DFT results

We ran DFT (PBE) on a neutral O vacancy in α-cristobalite SiO2 (No. 92) (24-atom cell, O-rich) (remark: doubtful: it includes the strain energy of another functional's geometry) and found that its formation enthalpy is 5.01 eV. We ran AM05 on a neutral O vacancy (next to 2 Ti) in Pb2ZrTiO6 (lead zirconium titanium oxide) (No. 6) (30-atom cell, from the pure elements) and found that its formation enthalpy is 4.58 eV. We ran r2SCAN+rVV10 on a neutral O interstitial in HfZrO4 (hafnium zirconium oxide) (No. 88) (24-atom cell, from the pure elements) (remark: doubtful: it includes the strain energy of another functional's geometry) and found that its formation enthalpy is 2.01 eV. We ran DFT-LDA on a neutral Te interstitial in BaZrTe6 (barium zirconium telluride) (No. 38) (32-atom cell, from the pure elements) (remark: doubtful: it includes the strain energy of another functional's geometry) and found that its formation enthalpy is 1.11 eV. When a neutral Bi vacancy in KBiS2 (R-3m) (28-atom cell, from the pure elements) is calculated with DFT (PBEsol), the formation enthalpy is 4.85 eV. When a neutral Ti vacancy (site 2 of 3) in Ti5C2N3 (R-3m) (40-atom cell, from the pure elements) is calculated with MACE-MPA-0 (machine-learned potential), the formation enthalpy is 4.42 eV. We ran MACE-MPA-0 (machine-learned potential) on a neutral Mg vacancy in MgPbC2N4 (No. 12) (32-atom cell, from the pure elements) and found that its formation enthalpy is 4.39 eV. When a neutral Sn vacancy (next to 4 Ge) in Sn2SiGe7 (No. 8) (30-atom cell, from the pure elements) is calculated with DFT (PBEsol), the formation enthalpy is 2.28 eV. We ran DFT (PBEsol) on a neutral O vacancy (site 2 of 2) in AlGaO3 (R32) (40-atom cell, from the pure elements) and found that its formation enthalpy is 5.06 eV. We ran r2SCAN+D3(BJ) on a neutral Nb vacancy in TiNbGe4 (Amm2) (30-atom cell, from the pure elements) (remark: doubtful: it includes the strain energy of another functional's geometry) and found that its formation enthalpy is 1.13 eV. We ran DFT (PBEsol) on a neutral P vacancy in GaP (gallium phosphide) (No. 166) (28-atom cell, P-rich) and found that its formation enthalpy is 2.55 eV. We ran PET-MAD-S 1.6 (machine-learned potential) on a neutral Pb-on-Ge antisite (site 4 of 5) in PbGe7 (Pmm2) (32-atom cell, Pb-rich) and found that its formation enthalpy is 0.69 eV. When a neutral Ge interstitial in GeSi5 (No. 156) (36-atom cell, Ge-rich) is calculated with DFT (PBEsol) (remark: doubtful: it includes the strain energy of another functional's geometry), the formation enthalpy is 2.64 eV. When a neutral Cl vacancy in TlCl (thallium chloride) (No. 225) (32-atom cell, Cl-rich) is calculated with DFT-LDA (remark: doubtful: it includes the strain energy of another functional's geometry), the formation enthalpy is 3.54 eV. When a neutral In vacancy in intermetallic InGa2Bi3 (No. 156) (24-atom cell, from the pure elements) is calculated with revPBE (remark: doubtful: it includes the strain energy of another functional's geometry), the formation enthalpy is 0.69 eV. We ran RPBE on a neutral O vacancy (next to 1 Cd and 3 In) in MgCdIn4O8 (magnesium cadmium indium oxide) (No. 216) (28-atom cell, from the pure elements) (remark: doubtful: it includes the strain energy of another functional's geometry) and found that its formation enthalpy is 2.94 eV. When a neutral S interstitial in CoSbS (No. 198) (24-atom cell, from the pure elements) is calculated with LAK (remark: doubtful: it includes the strain energy of another functional's geometry), the formation enthalpy is 4.65 eV. We ran PBE+D3(BJ) on a neutral O vacancy (site 1 of 2) in BaO2 (barium oxide) (No. 62) (24-atom cell, O-rich) (remark: doubtful: it includes the strain energy of another functional's geometry) and found that its formation enthalpy is 0.70 eV. When neutral antisite Pt on the Al sublattice (13-fold site) in intermetallic PtNi3Al4 (No. 123) (32-atom cell, from the pure elements) is calculated with r2SCAN meta-GGA, the formation enthalpy is 0.91 eV. When a neutral O vacancy (site 4 of 8) in Al2TaNbO8 (aluminum tantalum niobium oxide) (No. 8) (36-atom cell, from the pure elements) is calculated with DFT (PBEsol), the formation enthalpy is 6.29 eV. We ran PET-OMAD-S (machine-learned potential) on a neutral Sn vacancy (next to 6 S) in Sn2S3Te (No. 156) (24-atom cell, from the pure elements) (remark: doubtful: it includes the strain energy of another functional's geometry) and found that its formation enthalpy is 3.07 eV. When a neutral S vacancy in PbS2 (lead sulfide) (No. 140) (24-atom cell, S-rich) is calculated with DFT (PBEsol), the formation enthalpy is 0.60 eV. When a neutral C vacancy (next to 4 Ta and 2 V) in VTaC2 (P4/mmm) (32-atom cell, from the pure elements) is calculated with MACE-MPA-0 (machine-learned potential), the formation enthalpy is -0.04 eV. We ran DFT (PBE) on a neutral Sn vacancy (site 3 of 3) in Sn3SiGe4 (No. 8) (32-atom cell, from the pure elements) and found that its formation enthalpy is 1.44 eV.